DFT results

β-RbSiH₃ | PET-OMAD-S (machine-learned potential) (remark: without LO-TO splitting) | highest Γ-point phonon frequency: 1855 cm-1
ZnBr₂ [I4̄2d, #122], cadmium-on-zinc substitution, site fraction 1/10 | HSE06 | calculated widest band gap in the vicinity of the Fermi level: 4.491 eV | calculated electronic gap between occupied and empty levels: 4.491 eV
Mo₄C₃ [R3m, #160], (112̄0) slab, thickness t = 7.5 Å | HSE06 | calculated bandgap: 0.00 eV
IrNaS₂ [P3̄m1, #164], (101̄0) slab, thickness t = 9.4 Å | HSEsol | valence band maximum below the vacuum level: 5.08 eV
NiMnP [P4/nmm, #129], (001) slab, thickness t = 11.6 Å | HSE06 | density of electronic states g(E) within roughly 0.2 eV on either side of the Fermi level: 0.291 states/eV per atom | near-E_F spin polarization: 83.30 % | highest spin magnetic moment among all atomic sites: 4.280 μB
BaSiSe₃ [C2/m, #12], (001) slab, thickness t = 5.3 Å | r2SCAN | CBM depth below vacuum: 2.41 eV
Ga₂SSe₂ [Cc, #9], neutral selenium vacancy (site 1 of 2), supercell size: 30 atoms | GW (G0W0@HSE06) | calculated widest band gap in the vicinity of the Fermi level: 2.817 eV | calculated electronic gap between occupied and empty levels: 2.817 eV
TiHf₂Se₄Te₂ [C2/m, #12], lanthanum-on-hafnium substitution, site fraction 1/6 | rev-vdW-DF2 (remark: doubtful: it includes the strain energy of another functional's geometry) | substitutional energy: 0.22 eV